Calculated properties

With PET-OMat-S (machine-learned potential), we obtain for L10 NiCo a mean atomic volume of 10.8 Å³/atom.

Calculations on MnFeO3 in R3c with PET-OMat-S (machine-learned potential) yield a mean atomic volume of 10.7 Å³/atom.

Calculations on B2NP in Cm, no. 8 (-1.2% [001] uniaxial strain) with GFN1-xTB (tight binding) yield a mean atomic volume of 9.8 Å³/atom.

With GGA-PBE, we obtain for Ta2Nb2CuAgAl10 in I4/mmm (+1% biaxial strain in the (001) plane) a mean atomic volume of 16.4 Å³/atom.